We ran DFT-r2SCAN on TaV6 (I4/mmm) and found that its crystal density is 8.252 g/cm³, its average nearest-neighbor distance ⟨d<sub>NN</sub>⟩ is 2.601 angstrom, its unit-cell edge length a is 3.032 angstrom, its cell length c is 21.30 angstrom and its average of the 8 shortest interatomic distances from the V site is 2.613 angstrom.
We ran DFT-r2SCAN on Mg<sub>2</sub>PdO<sub>3</sub> (Immm, no. 71) and found that its formation energy is -1.99 eV/atom.
When NbVInC (P-3m1) is calculated with DFT-HSE06 (remark: without LO-TO splitting), the highest-frequency Γ mode without LO–TO splitting is 684 cm-1.
When antimony selenobromide (P3m1, no. 156) (P3m1 atomic arrangement with 12% mixed pairs) is calculated with r2SCAN+D3(BJ), the crystal density is 5.255 g/cm³, the average nearest-neighbor distance ⟨d<sub>NN</sub>⟩ is 2.861 angstrom, the unit-cell edge length a is 4.067 angstrom and the cell length c is 24.77 angstrom. Measurements on SbSeBr (Pnma) find a density of 5.57 g/cm³ (298 K, X-ray).
We ran DFT-PBEsol on D019 MoIr<sub>3</sub> (-1% equibiaxial strain in (0001)) and found that its strain-induced change in total energy is 7.013 meV per atom and its mean in-plane stress σ<sub>∥</sub> (positive = tensile) is -7.989 GPa.
We ran DFT-PBEsol on CaCu<sub>6</sub>As<sub>2</sub> (P4/mmm, no. 123) and found that its formation energy is -0.25 eV/atom.
We ran DFT-r2SCAN on TiMnFePt (F-43m, no. 216) (+2.25% equibiaxial strain in (001)) (remark: doubtful) and found that its atomic volume is 14.3 Å³ per atom.
We ran DFT-r2SCAN on Ag5Se2Cl (C2/m) (+0.8% biaxial strain in the (001) plane) and found that its average electron effective mass is 0.24 m₀.
When Pb2Hf7O16 (R-3) is calculated with DFT-r2SCAN (remark: doubtful), the hole conductivity effective mass (directional harmonic mean) is 1.057 m₀.
When Ru<sub>5</sub>CoAl<sub>6</sub> (Cmmm, no. 65) is calculated with DFT-r2SCAN, the crystal density is 7.742 g/cm³, the average nearest-neighbor distance ⟨d<sub>NN</sub>⟩ is 2.543 angstrom, the unit-cell edge length a is 4.181 angstrom, the b lattice parameter is 12.54 angstrom, the cell length c is 5.941 angstrom and the average of the 8 shortest interatomic distances from the Co site is 2.543 angstrom.
When Sn3Pb3S2Te4 (Pm) is calculated with HSE03, the calculated E<sub>gap</sub> is 0.23 eV.
We ran DFT-PBEsol on copper zinc tin sulfide (I-4, no. 82) (-1.2% axial strain in the [110] direction) and found that its calculated min. direct gap is 0.172 eV.
When GaAl<sub>4</sub>P<sub>4</sub>As (R3m, no. 160) is calculated with DFT-r2SCAN, the atomic volume is 20.9 Å³ per atom.
When Mg<sub>3</sub>Ga<sub>2</sub>O<sub>6</sub> (R3m, no. 160) is calculated with DFT-r2SCAN, the compression modulus is 160 GPa.
We ran DFT-PBEsol on V<sub>2</sub>Se<sub>3</sub> (R-3, no. 148) (remark: doubtful: the run may have ended in a false, metastable or unconverged electronic or spin state) and found that its net magnetization is 0.20 μ_B/atom.
We ran DFT-r2SCAN on ZrHf3Si3Ge (Pm) (on the lattice of ZrTi3Si3Ge) and found that its electronic density of states near the Fermi level (within about 0.2 eV) is 0.232 states/eV per atom.